r2SCAN+rVV10 run on monoclinic Ga2MgBa2As4 [C2/m, No. 12] finished: rms displacement of Ba along the a axis at 298 K = 0.110 Å, rms displacement u_rms of Ba along [010] at T = 298 K = 0.109 Å, rms displacement of Ba along c at 298 K = 0.120 Å, rms displacement of Mg along the a axis at 298 K = 0.200 Å, rms displacement u_rms of Mg along [010] at T = 298 K = 0.108 Å, rms displacement of Mg along c at 298 K = 0.111 Å
r²SCAN run on monoclinic Er2Na2B2TeO10 [P21/c, No. 14] finished: rms displacement of Na along the a axis at 298 K = 0.122 Å, rms displacement u_rms of Na along [010] at T = 298 K = 0.119 Å, rms displacement of Na along c at 298 K = 0.142 Å, rms displacement of Er along the a axis at 298 K = 0.066 Å, rms displacement u_rms of Er along [010] at T = 298 K = 0.063 Å, rms displacement of Er along c at 298 K = 0.062 Å
r2SCAN+rVV10 run on hexagonal Bi5MgLa3 [P63/mcm, No. 193] finished: rms displacement of La along c at 298 K = 0.102 Å, 298 K rms displacement ⟨u_⊥c²⟩^(1/2) of lanthanum atoms = 0.116 Å, rms displacement of Mg along c at 298 K = 0.112 Å, 298 K rms displacement ⟨u_⊥c²⟩^(1/2) of magnesium atoms = 0.142 Å, rms displacement of Bi along c at 298 K = 0.106 Å, 298 K rms displacement ⟨u_⊥c²⟩^(1/2) of bismuth atoms = 0.114 Å
r²SCAN run on Tm(SeO3)F [P21/c] finished: rms displacement of O along the a axis at 298 K = 0.079 Å, rms displacement u_rms of O along [010] at T = 298 K = 0.097 Å, rms displacement of O along c at 298 K = 0.106 Å, rms displacement of F along the a axis at 298 K = 0.129 Å, rms displacement u_rms of F along [010] at T = 298 K = 0.088 Å, rms displacement of F along c at 298 K = 0.080 Å
r2SCAN+rVV10 run on orthorhombic ordered CaTe0.8S0.2 [Immm, No. 71] finished: rms displacement of Ca along the a axis at 298 K = 0.107 Å, rms displacement u_rms of Ca along [010] at T = 298 K = 0.128 Å, rms displacement of Ca along c at 298 K = 0.106 Å, rms displacement of Te along the a axis at 298 K = 0.098 Å, rms displacement u_rms of Te along [010] at T = 298 K = 0.095 Å, rms displacement of Te along c at 298 K = 0.096 Å
r²SCAN run on monoclinic Sn2La5O12 [C2/m, No. 12] finished: rms displacement of La along the a axis at 298 K = 0.074 Å, rms displacement u_rms of La along [010] at T = 298 K = 0.076 Å, rms displacement of La along c at 298 K = 0.072 Å, rms displacement of Sn along the a axis at 298 K = 0.065 Å, rms displacement u_rms of Sn along [010] at T = 298 K = 0.060 Å, rms displacement of Sn along c at 298 K = 0.072 Å
r²SCAN run on tarbuttite (zinc hydroxyphosphate) finished: rms displacement of P along the a axis at 298 K = 0.075 Å, rms displacement u_rms of P along [010] at T = 298 K = 0.068 Å, rms displacement of P along c at 298 K = 0.073 Å, rms displacement of O along the a axis at 298 K = 0.096 Å, rms displacement u_rms of O along [010] at T = 298 K = 0.088 Å, rms displacement of O along c at 298 K = 0.095 Å
r2SCAN+U run on rhombohedral Rh3FeZn2O8 [R-3m, No. 166] finished: rms displacement of O along c at 298 K = 0.070 Å, 298 K rms displacement ⟨u_⊥c²⟩^(1/2) of oxygen atoms = 0.070 Å
r2SCAN+rVV10 run on tetragonal Ca2Ba2P2O [I4/mmm, No. 139] finished: rms displacement of Ba along c at 298 K = 0.093 Å, 298 K rms displacement ⟨u_⊥c²⟩^(1/2) of barium atoms = 0.104 Å, rms displacement of Ca along c at 298 K = 0.107 Å, 298 K rms displacement ⟨u_⊥c²⟩^(1/2) of calcium atoms = 0.091 Å, rms displacement of P along c at 298 K = 0.093 Å, 298 K rms displacement ⟨u_⊥c²⟩^(1/2) of phosphorus atoms = 0.094 Å
r²SCAN run on trigonal cesium hexafluorohafnate [P-3m1, No. 164] finished: rms displacement of Cs along c at 298 K = 0.152 Å, 298 K rms displacement ⟨u_⊥c²⟩^(1/2) of cesium atoms = 0.140 Å, rms displacement of Hf along c at 298 K = 0.127 Å, 298 K rms displacement ⟨u_⊥c²⟩^(1/2) of hafnium atoms = 0.114 Å, rms displacement of F along c at 298 K = 0.176 Å, 298 K rms displacement ⟨u_⊥c²⟩^(1/2) of fluorine atoms = 0.168 Å
r²SCAN run on orthorhombic ZnAg2GeS4 [Pmn21, No. 31] finished: rms displacement of Ge along the a axis at 298 K = 0.097 Å, rms displacement u_rms of Ge along [010] at T = 298 K = 0.101 Å, rms displacement of Ge along c at 298 K = 0.097 Å, rms displacement of S along the a axis at 298 K = 0.119 Å, rms displacement u_rms of S along [010] at T = 298 K = 0.111 Å, rms displacement of S along c at 298 K = 0.112 Å
r²SCAN run on zircon-type yttrium orthophosphate finished: rms displacement of Y along c at 298 K = 0.053 Å, 298 K rms displacement ⟨u_⊥c²⟩^(1/2) of yttrium atoms = 0.066 Å, rms displacement of P along c at 298 K = 0.050 Å, 298 K rms displacement ⟨u_⊥c²⟩^(1/2) of phosphorus atoms = 0.064 Å, rms displacement of O along c at 298 K = 0.070 Å, 298 K rms displacement ⟨u_⊥c²⟩^(1/2) of oxygen atoms = 0.087 Å
r2SCAN+rVV10 run on Cr2TiTe4 [C2/m] finished: rms displacement of Te along the a axis at 298 K = 0.092 Å, rms displacement u_rms of Te along [010] at T = 298 K = 0.086 Å, rms displacement of Te along c at 298 K = 0.086 Å
r²SCAN run on clinohedrite (CaZnSiO4·H2O) finished: rms displacement of O along the a axis at 298 K = 0.092 Å, rms displacement u_rms of O along [010] at T = 298 K = 0.094 Å, rms displacement of O along c at 298 K = 0.095 Å
r2SCAN+U run on triclinic CeB2O4Cl [P-1, No. 2] finished: rms displacement of Ce along the a axis at 298 K = 0.076 Å, rms displacement u_rms of Ce along [010] at T = 298 K = 0.075 Å, rms displacement of Ce along c at 298 K = 0.087 Å, rms displacement of B along the a axis at 298 K = 0.070 Å, rms displacement u_rms of B along [010] at T = 298 K = 0.072 Å, rms displacement of B along c at 298 K = 0.104 Å
r²SCAN run on monoclinic plutonium(IV) selenite [P21/c, No. 14] finished: rms displacement of O along the a axis at 298 K = 0.112 Å, rms displacement u_rms of O along [010] at T = 298 K = 0.117 Å, rms displacement of O along c at 298 K = 0.133 Å
r2SCAN+U run on monoclinic V2GaO5 [C2/c, No. 15] finished: rms displacement of Ga along the a axis at 298 K = 0.062 Å, rms displacement u_rms of Ga along [010] at T = 298 K = 0.063 Å, rms displacement of Ga along c at 298 K = 0.068 Å, rms displacement of V along the a axis at 298 K = 0.067 Å, rms displacement u_rms of V along [010] at T = 298 K = 0.070 Å, rms displacement of V along c at 298 K = 0.081 Å
r2SCAN+rVV10 run on rhombohedral nickel(II) telluride [R-3m, No. 166] finished: rms displacement of Ni along c at 298 K = 0.095 Å, 298 K rms displacement ⟨u_⊥c²⟩^(1/2) of nickel atoms = 0.103 Å, rms displacement of Te along c at 298 K = 0.099 Å, 298 K rms displacement ⟨u_⊥c²⟩^(1/2) of tellurium atoms = 0.101 Å
r²SCAN run on hexagonal Zr4GaN3 [P63/mmc, No. 194] finished: rms displacement of Ga along c at 298 K = 0.059 Å, 298 K rms displacement ⟨u_⊥c²⟩^(1/2) of gallium atoms = 0.112 Å, rms displacement of Zr along c at 298 K = 0.055 Å, 298 K rms displacement ⟨u_⊥c²⟩^(1/2) of zirconium atoms = 0.055 Å, rms displacement of N along c at 298 K = 0.065 Å, 298 K rms displacement ⟨u_⊥c²⟩^(1/2) of nitrogen atoms = 0.062 Å
r²SCAN run on rhombohedral K2ZnSe2O6 [R-3m, No. 166] finished: rms displacement of O along c at 298 K = 0.122 Å, 298 K rms displacement ⟨u_⊥c²⟩^(1/2) of oxygen atoms = 0.120 Å
r2SCAN+U run on trigonal MnCaSbO6 [P-31c, No. 163] finished: rms displacement of Ca along c at 298 K = 0.081 Å, 298 K rms displacement ⟨u_⊥c²⟩^(1/2) of calcium atoms = 0.096 Å, rms displacement of Mn along c at 298 K = 0.096 Å, 298 K rms displacement ⟨u_⊥c²⟩^(1/2) of manganese atoms = 0.069 Å, rms displacement of Sb along c at 298 K = 0.085 Å, 298 K rms displacement ⟨u_⊥c²⟩^(1/2) of antimony atoms = 0.072 Å
r²SCAN run on rhombohedral RhLaSr3O6 [R-3c, No. 167] finished: rms displacement of O along c at 298 K = 0.079 Å, 298 K rms displacement ⟨u_⊥c²⟩^(1/2) of oxygen atoms = 0.089 Å
r²SCAN run on tetragonal BiInPd2Zr2 [I-42d, No. 122] finished: rms displacement of Zr along c at 298 K = 0.071 Å, 298 K rms displacement ⟨u_⊥c²⟩^(1/2) of zirconium atoms = 0.072 Å, rms displacement of Pd along c at 298 K = 0.075 Å, 298 K rms displacement ⟨u_⊥c²⟩^(1/2) of palladium atoms = 0.075 Å, rms displacement of In along c at 298 K = 0.074 Å, 298 K rms displacement ⟨u_⊥c²⟩^(1/2) of indium atoms = 0.077 Å
r²SCAN run on orthorhombic CrCuSrS3 [Cmcm, No. 63] finished: rms displacement of Cr along the a axis at 298 K = 0.076 Å, rms displacement u_rms of Cr along [010] at T = 298 K = 0.083 Å, rms displacement of Cr along c at 298 K = 0.080 Å, rms displacement of S along the a axis at 298 K = 0.085 Å, rms displacement u_rms of S along [010] at T = 298 K = 0.085 Å, rms displacement of S along c at 298 K = 0.085 Å
r2SCAN+U run on monoclinic Mn3OF5 [C2/m, No. 12] finished: rms displacement of Mn along the a axis at 298 K = 0.083 Å, rms displacement u_rms of Mn along [010] at T = 298 K = 0.094 Å, rms displacement of Mn along c at 298 K = 0.086 Å, rms displacement of O along the a axis at 298 K = 0.082 Å, rms displacement u_rms of O along [010] at T = 298 K = 0.125 Å, rms displacement of O along c at 298 K = 0.081 Å
r²SCAN run on YbAuSb [P63mc] finished: rms displacement of Yb along c at 298 K = 0.107 Å, 298 K rms displacement ⟨u_⊥c²⟩^(1/2) of ytterbium atoms = 0.127 Å, rms displacement of Au along c at 298 K = 0.217 Å, 298 K rms displacement ⟨u_⊥c²⟩^(1/2) of gold atoms = 0.115 Å, rms displacement of Sb along c at 298 K = 0.107 Å, 298 K rms displacement ⟨u_⊥c²⟩^(1/2) of antimony atoms = 0.099 Å
r2SCAN+rVV10 run on TlRe3Se4Cl2 [P-1] finished: rms displacement of Tl along the a axis at 298 K = 0.169 Å, rms displacement u_rms of Tl along [010] at T = 298 K = 0.191 Å, rms displacement of Tl along c at 298 K = 0.214 Å, rms displacement of Re along the a axis at 298 K = 0.075 Å, rms displacement u_rms of Re along [010] at T = 298 K = 0.084 Å, rms displacement of Re along c at 298 K = 0.085 Å
r2SCAN+rVV10 run on Sr2MgBi2 [Cmc21] finished: rms displacement of Sr along the a axis at 298 K = 0.114 Å, rms displacement u_rms of Sr along [010] at T = 298 K = 0.131 Å, rms displacement of Sr along c at 298 K = 0.154 Å, rms displacement of Mg along the a axis at 298 K = 0.110 Å, rms displacement u_rms of Mg along [010] at T = 298 K = 0.125 Å, rms displacement of Mg along c at 298 K = 0.140 Å
r2SCAN+rVV10 run on rhombohedral IrAg2KCl6 [R-3, No. 148] finished: rms displacement of Cl along c at 298 K = 0.193 Å, 298 K rms displacement ⟨u_⊥c²⟩^(1/2) of chlorine atoms = 0.167 Å
r²SCAN run on BaNd2ZnS5 [I4/mcm] finished: rms displacement of Ba along c at 298 K = 0.112 Å, 298 K rms displacement ⟨u_⊥c²⟩^(1/2) of barium atoms = 0.108 Å, rms displacement of Nd along c at 298 K = 0.090 Å, 298 K rms displacement ⟨u_⊥c²⟩^(1/2) of neodymium atoms = 0.083 Å, rms displacement of Zn along c at 298 K = 0.077 Å, 298 K rms displacement ⟨u_⊥c²⟩^(1/2) of zinc atoms = 0.103 Å
r²SCAN run on tetragonal Ni2EuAs2 [I4/mmm, No. 139] finished: rms displacement of Eu along c at 298 K = 0.086 Å, 298 K rms displacement ⟨u_⊥c²⟩^(1/2) of europium atoms = 0.080 Å, rms displacement of Ni along c at 298 K = 0.100 Å, 298 K rms displacement ⟨u_⊥c²⟩^(1/2) of nickel atoms = 0.121 Å, rms displacement of As along c at 298 K = 0.093 Å, 298 K rms displacement ⟨u_⊥c²⟩^(1/2) of arsenic atoms = 0.096 Å
r2SCAN+U run on tetragonal MnNiMg6O8 [P4/mmm, No. 123] finished: rms displacement of Mg along c at 298 K = 0.065 Å, 298 K rms displacement ⟨u_⊥c²⟩^(1/2) of magnesium atoms = 0.066 Å, rms displacement of Ni along c at 298 K = 0.060 Å, 298 K rms displacement ⟨u_⊥c²⟩^(1/2) of nickel atoms = 0.061 Å, rms displacement of Mn along c at 298 K = 0.066 Å, 298 K rms displacement ⟨u_⊥c²⟩^(1/2) of manganese atoms = 0.062 Å